Computed values

Cd2TaNbO7 (Imma) by r²SCAN → density 7.23 g/cm³, energy above competing phases 7 meV/atom, cohesive energy 5.74 eV/atom
CaZrP$_{2}$O$_{8}$ (I$\bar{4}$m2, tetragonal) by r²SCAN → density 3.95 g/cm³, energy above competing phases 12 meV/atom, cohesive energy 6.16 eV/atom
AlLa$_{2}$P$_{3}$ (Pnma, orthorhombic) by r²SCAN → energy of formation -1.42 eV/atom
WP$_{8}$O$_{14}$ (R$\bar{3}$m, rhombohedral) by r²SCAN → volume 13.3 Å³/atom
Co$_{5}$As$_{2}$ (P6$_{3}$cm, hexagonal) by r²SCAN → density 9.11 g/cm³, energy above competing phases 134 meV/atom, cohesive energy 4.18 eV/atom, states at Fermi level 0.65 per eV per atom
Ir$_{2}$Pb$_{2}$O$_{7}$ pyrochlore, (111) surface plane by r²SCAN (remark: may be polar) → surface energy 1.18 J/m2
Mn$_{3}$Na$_{2}$O$_{7}$ (P$\bar{1}$, triclinic) by r2SCAN+U → density 3.91 g/cm³, energy above competing phases -57 meV/atom
MoSn$_{7}$Cd$_{8}$Cu$_{16}$Te$_{24}$Se$_{8}$ (Cm, monoclinic) by r2SCAN+rVV10 → density 6.04 g/cm³, energy above competing phases 56 meV/atom, cohesive energy 3.21 eV/atom
ScCaO$_{2}$ (R$\bar{3}$m, rhombohedral), (10$\bar{1}$7) surface plane by r²SCAN → surface energy 0.84 J/m2
Ti2BN (Cmcm), (010) surface by the study of adsorption in BEEF-vdW (on RPBE's structures) → spread of the adsorption energy of H over BEEF-vdW's ensemble 0.09 eV
GaGd (Cmcm, orthorhombic), (111) surface plane by r²SCAN → work function 3.62 eV
MnLi$_{31}$O$_{8}$Cl$_{16}$ (P4mm, tetragonal) by r²SCAN → energy of formation -1.95 eV/atom